Task: estimate the r2SCAN+SOC result for C₁₅H₉F₅N₂O₃ (P1̄).
Answer: hole-band spin splitting 0.00 meV, valence-band linear Rashba/Dresselhaus spin-splitting coefficient 0.00 eV Å, spin splitting ΔCB 0.00 meV and conduction-band spin-splitting constant α 0.00 eV Å